First-principles data

crystal; symmetry; functional; remark; maximum local magnetic moment [Bohr magnetons]; μ0M [T]; ferromagnetic stabilization energy relative to the lowest competing magnetic order [meV per magnetic atom]
triclinic NiSc3O6; P-1, no. 2; r²SCAN; the magnetic order is undecided; 0.87; 0.10; 1